Computed values

Q: What does HSE06 on r2SCAN geometries give for an In atom (neighbours O at 2.12, 2.15 and 2.17 Å; H at 1.78 Å; nearest metal Ga at 3.34 Å; 1.78 Å from the defect) at an O vacancy holding one H (charge 0; as H on metal; the missing O was bonded to 4 In; nearest metals In at 2.1 Å, In at 2.2 Å, In at 2.6 Å, In at 2.7 Å and Ga at 3.6 Å) in amorphous InGaZnO4 of low density (5.53 g/cm³) (remark: not checked against measurements; a learned potential made the glass; this method's Ga and In couplings were 30 to 70% too small in two measured radicals; the isotropic part lacks core polarization; this form is never the stable one in HSE06)?
A: The Fermi contact term for ¹¹⁵In is 642 MHz, the ¹¹⁵In hyperfine coupling tensor principal component (smallest in magnitude) is 573 MHz, the intermediate-magnitude principal value of the ¹¹⁵In hyperfine tensor is 574 MHz and the principal hyperfine parameter Aii of ¹¹⁵In (largest in magnitude) is 779 MHz.

Q: What does ωB97M-V//ωB97X-D3(BJ) give for the gas-phase dissociative electron attachment e⁻ + AlMe2(CF3) → AlMe(CF3) + CH3⁻ (remark: not checked against measurements)?
A: The reaction threshold energy from thermochemistry at 0 K is 3.61 eV.

Task: estimate the r2SCAN+rVV10 result for the reaction O-H* + TiCl4 → O-TiCl3* + HCl on methylated amorphous SiO2 with 2.8 Si-CH3/nm² and 1.4 OH/nm² (model of SiOCH) (1.45 nm² cell) (remark: this method missed its lab check on barriers; one patch of a glass that a learned potential made; the slab may have a lower form).
Answer: activation barrier relative to the adsorbed state 0.59 eV and ETS relative to the separated reactants 0.00 eV

Q: What does r2SCAN+rVV10 give for Mo(CO)6 adsorbed on monoclinic ZrO2(-111), hydroxylated (4.5 bridging OH per nm²) (1.33 nm² cell)?
A: The shortest distance from the molecule's O to the surface's Zr is 2.62 Å and the q_Bader of the adsorbed molecule is -0.03 e.

Q: What does HSE06 ΔSCF on r2SCAN geometries give for chlorine substituting for oxygen adjacent to chlorine substituting for oxygen (Cl_O–Cl_O) in α-Al2O3 (space group R-3c, No. 167) (charge 0, atom: O with 3 Al at 1.78 to 1.91 Å, 2.2 Å from the defect) (remark: such values missed their lab check)?
A: The binding-energy shift of the O 1s photoemission peak from its position in the defect-free material is -0.92 eV.

Task: estimate the r2SCAN+rVV10 result for a loss peak (mostly the N-H stretch of weakly hydrogen-bonded NH bonded to two Si) in the infrared difference spectrum (after less before, reacting groups only, field normal to the surface, 20 cm-1 line width) of the step Mo(CO)6 → Mo(CO)5* + CO on NH2/NH-terminated β-Si3N4(0001) (6.0 NH2 nm⁻², 6.0 NH nm⁻²) (1.5 nm² cell) (remark: such values missed their lab check in r2SCAN+rVV10; the product may have lower forms).
Answer: ω_harm 3394 cm^-1

Q: What does r2SCAN+rVV10 give for a Ga atom (bonded to 3 C, and to Si of the surface) of intact adsorbed GaMe3 on clean (100) surface of silicon with p(2×2) ordering of buckled dimers (coverage 0.85 per nm²) (remark: at best metastable, as a reacted form is lower)?
A: The smallest bonded Ga–C distance is 1.98 Å, the longest Ga-C bond distance is 2.00 Å, the Ga(adsorbate)-Si(surface) bond distance is 2.65 Å and the perpendicular height above the outermost heavy atom of the adsorbate-free substrate is 2.2 Å.

Q: What does r2SCAN give for an In atom (bonded to 6 O; 3.68 Å from the defect) at an O vacancy (charge 0; the missing O was bonded to 2 In and 1 Ga; nearest metals Ga at 1.7 Å, In at 1.9 Å, In at 2.0 Å, Ga at 3.7 Å and In at 3.7 Å) in amorphous indium-gallium oxide (1:1 In:Ga) (remark: such values missed their lab check, which had only other elements; a learned potential made the glass; the structure isn't a minimum in HSE06; the sign means little, as η is near 1)?
A: The ¹¹⁵In NQCC (C_Q) is 152 MHz and the asymmetry ηQ of the quadrupole coupling tensor is 0.97.

Task: estimate the optB88-vdW//rev-vdW-DF2 result for Co(0001) with adsorbed CH3N(CH3)CH2CN(CH3)CH3 (remark: the same calculation in rev-vdW-DF2 missed its lab check).
Answer: formation energy E_f with respect to gaseous CH4, NH3 and H2 4.88 eV

Task: estimate the LAK with a full core hole on r2SCAN geometries result for an O atom (neighbours Ga at 1.85 Å (which has 4 O), Ga at 1.93 Å (4 O), Ga at 2.05 Å (5 O)) in amorphous mixed oxide of indium, gallium and zinc in the atomic proportions 1:3:2 (defect-free, quenched sample 2, 1 eV broadening, energy scale calibrated to ZnO's measured peak) (remark: such values missed their lab check; a learned potential made the glass).
Answer: leading-edge position of the O K-edge XAS at σ_abs = 0.25 Mb 532.66 eV, O K-edge XAS intensity-weighted average energy (IWAE, 528–548 eV) 538.53 eV, E_peak (O K-edge XAS, peak 1 of 2) 534.5 eV and hν at the 2nd of 2 O K-edge absorption maxima 537.5 eV

Q: What does a collision-limit estimate on PBE0-D3(BJ) give for the gas-phase reaction In(dmp) → In + dmp (dmp: 3-dimethylaminopropyl) (remark: not checked against measurements; spin-orbit coupling is treated only roughly)?
A: The log10 of the upper limit to the high-pressure-limit rate constant (s⁻¹) at 200 °C is -8.3, the log10 of the upper limit to the high-pressure-limit rate constant (s⁻¹) at 300 °C is -3.9 and the log10 of the upper limit to the high-pressure-limit rate constant (s⁻¹) at 400 °C is -0.7.

Task: estimate the B3LYP-D4/C-PCM result for the intermediate in the aqueous cleavage of the Si-O bond of Si(OH)3-OSiH3 (a cluster model of SiO2) by acid hydrolysis with H3O⁺ (2 further explicit waters, etchant at 1 mol/L, associative path; at this point: adduct).
Answer: Si–O distance to the leaving group 1.883 Å